{"compound": "HgZnSe2", "space_group": "R3m", "system": "Ga substituting for Hg, under -1% of biaxial strain in the (0001) plane ({111} on the underlying cubic axes), 1 in 7", "method": "DFT (LDA)", "computed gap between filled and empty levels [eV]": 0.000}
{"compound": "(010)-oriented NbVO5 surface", "space_group": "Cm, monoclinic", "system": "thickness t = 3.7 Å", "method": "DFT-PBEsol", "ionization energy [eV]": 6.84}
{"compound": "(110)-oriented ordered CuIn0.5Al1.5 surface", "space_group": "Fmm2, orthorhombic", "system": "thickness t = 4.3 Å", "method": "DFT-PBE", "mean distance to the nearest neighbour [Å]": 2.532, "distance between the film's outermost nuclei [Å]": 3.871, "shortest distance between two atoms [Å]": 2.449}
{"compound": "Ba2GeSe2Te2", "space_group": "P21/m, monoclinic", "method": "MACE-MPA-0 (machine-learned potential)", "energy of formation [eV/atom]": -1.25}
{"compound": "A15 Nb3Ga", "method": "DFT-r2SCAN", "lattice constant a [Å]": 5.164, "experimental value": "a = 5.181 Å (Cr3Ga type)"}
{"compound": "ZrTe5", "space_group": "Cmcm, orthorhombic", "system": "freestanding sheet, N = 3 layers", "method": "PBE+D3(BJ)", "work function [eV]": 4.36}
{"compound": "(11-20)-oriented ordered Sc0.75Al0.25N surface", "space_group": "R-3m, rhombohedral", "system": "thickness t = 4.7 Å", "method": "rev-vdW-DF2", "electron affinity [eV]": 3.57}
{"compound": "TiGe3O8", "space_group": "P3m1, trigonal", "method": "DFT (LDA)", "remark": "doubtful: the cell and its end members may not have kept one structure", "energy of mixing from TiO2 and GeO2 in the P63/mmc structure [meV/atom]": -21.87}
{"compound": "(010)-oriented Al2Se3 surface", "space_group": "Cc, monoclinic", "system": "thickness t = 6.7 Å", "method": "DFT-r2SCAN", "surface energy [J/m2]": 0.12}
{"compound": "HfZr2TiSi4", "space_group": "Pm, monoclinic", "system": "tantalum atom occupying a zirconium lattice site (Ta_Zr) (site 1 of 2), 25% Ta substitution", "method": "DFT-r2SCAN", "density of states within about 0.4 eV of the Fermi level [states/eV per atom]": 0.328}
{"compound": "(11-20)-oriented TiN surface", "space_group": "P-6m2, hexagonal", "system": "thickness t = 5.7 Å", "method": "DFT-PBEsol", "net moment [μB/atom]": 0.16}
{"compound": "BeZn2S2Se", "space_group": "P3m1", "system": "(11-20) surface, 7.5 Å film", "method": "DFT-r2SCAN", "ionization energy [eV]": 6.20}
{"compound": "2H-PbI2", "system": "freestanding sheet, N = 2 layers", "method": "DFT (LDA)", "mean electron mass [m_e]": 0.24}
{"compound": "(001)-oriented Co3Cu2 surface", "space_group": "C2/m, monoclinic", "system": "thickness t = 3.9 Å", "method": "DFT-PBEsol", "mean distance to the nearest neighbour [Å]": 2.348, "distance between the film's outermost nuclei [Å]": 3.119, "shortest distance between two atoms [Å]": 2.285}
{"compound": "alpha-PtO2", "space_group": "P-3m1, trigonal", "system": "freestanding sheet, N = 3 layers", "method": "DFT (LDA)", "ionization energy [eV]": 7.19}
{"compound": "GeSi5C6", "space_group": "P3m1", "system": "neutral C-on-Ge antisite, 48-atom cell, from the pure elements", "method": "PET-OMAD-S (machine-learned potential)", "defect formation energy [eV]": 2.05}